Q: What does PBEsol give for an ultrathin sheet of CdGeBr6?
A: The VBM depth below vacuum is 6.92 eV.